Calculated properties

r2SCAN+rVV10 gives C10H17Cl5ORuS2 [P-1] an electron effective mass m* of 19.00 m₀.
r2SCAN+rVV10 gives Cu6TaVTe8 [P-4m2] an electron effective mass m* of 1.40 m₀.
r2SCAN+rVV10 gives Rb4Hg3Cl10 [I4/mmm] an electron effective mass m* of 0.37 m₀.
r2SCAN predicts that Sr2SF2 [P-3m1] has an electron effective mass m* of 0.56 m₀.
r2SCAN+rVV10 gives CsNaPdAs2 [Cmcm] an electron effective mass m* of 0.93 m₀.
r2SCAN+rVV10 gives C4H16Br6N2Sn [Pnnm] an electron effective mass m* of 0.85 m₀.
r2SCAN predicts that CaCuScTeS2 [Cmcm] has an electron effective mass m* of 0.94 m₀.
r2SCAN predicts that CuNbO3 [R-3] has an electron effective mass m* of 3.10 m₀.
r2SCAN predicts that Li2CuPa2S6 [C2/m] has an electron effective mass m* of 7.90 m₀.
r2SCAN+U predicts that ZnMnTeO6 [P-31c] has an electron effective mass m* of 2.60 m₀.
r2SCAN gives Ba2TaN3 [Cmce] an electron effective mass m* of 0.84 m₀.
r2SCAN+U predicts that Ba2YMoO6 [I4/mmm] has an electron effective mass m* of 1.30 m₀.
r2SCAN gives YbAl2As2O7 [R32] an electron effective mass m* of 1.50 m₀.
r2SCAN predicts that CsNa2NbO4 [I-42m] has an electron effective mass m* of 0.63 m₀.
r2SCAN+rVV10 gives C5H8ClN3 [C2/m] an electron effective mass m* of 3.80 m₀.
r2SCAN+rVV10 gives Sr5Ga2As6 [Pbam] an electron effective mass m* of 0.31 m₀.